{"compound": "Hf0.5Zr0.5O2 (orthorhombic, (100) orientation) on Al2O3 (amorphous)", "system": "Hf atom (bonded to 6 O at 2.08 to 2.34 Å; 2.1 Å from the defect's centre; 1.1 Å into the orthorhombic Hf0.5Zr0.5O2 from the interface) at an O vacancy (charge -1; spin moment 1 μB; at the interface) in a stack", "method": "PBEsol ΔSCF on HSE06 geometries", "remark": "atoms' shifts narrowly missed their lab check; one small model of the interface; the alloy is an ordered stand-in; includes a move of the unpaired electrons, which photoemission may not show; the frozen core made Hf's shifts 21% too large in test molecules", "Hf 4f chemical shift due to final-state effects, relative to the same atom in the defect-free system [eV]": -0.71}